First-principles data

A neutral C interstitial in ZrCd3 (Pm-3m) (32-atom cell, Cd-rich) was studied in LDA (remark: doubtful: it includes the strain energy of another functional's geometry), where its formation enthalpy equals 0.5 eV.
The (001) surface of NbRh (P2/m) (18.0 Å film) was studied in PBEsol, where its work function equals 4.5 eV.
Bi2SnO5 (Cmc21, #36) was studied in SevenNet-0+D3(BJ) (machine-learned potential), where its average volume per atom equals 16 Å³ per atom.
A neutral Fe vacancy (site 2 of 2) in LiFeO3 (P1) (30-atom cell) was studied in r²SCAN (remark: not the ground state; doubtful: the run may have ended in a false, metastable or unconverged electronic or spin state), where its net spin magnetisation per cell equals 12 μ_B and its largest local spin magnetic moment μ_spin equals 2.240 μ_B.
W2AlInO8 (Pmmm, #47) was studied in LAK (remark: doubtful: it includes the strain energy of another functional's geometry), where its heat of formation equals -2.2 eV per atom.
Within PBEsol, neutral antisite Ca on the Zr sublattice (CaZr) in CaY2ZrAs4 (P2/m, #10) (32-atom cell, from the pure elements) is found to have a formation enthalpy of 1.0 eV.
InAg3Ga4S8 (P4/m, #83) was studied in r²SCAN, where its hole conductivity effective mass (directional harmonic mean) equals 0.873 mₑ and its median optical transition energy equals 4.990 eV.
Within r2SCAN-L, LaZrPd2 (P4/mmm, #123) is found to have a density of electronic states g(E) within roughly 0.2 eV on either side of the Fermi level of 0.936 states/eV per atom and a ⟨vF⟩ of 3.784 10⁵ m/s.